Simulation summary

formula & case & theory & remark & most-stable-site segregation energy, bulk NiAl same-site reference, negative when bound [eV] \\
\hline
interstitial N at the Σ7 (321)[-111] symmetric tilt grain boundary in CsCl-type NiAl & 1.09 solute atoms per nm² & r2SCAN & not checked against measurements & -1.15 \\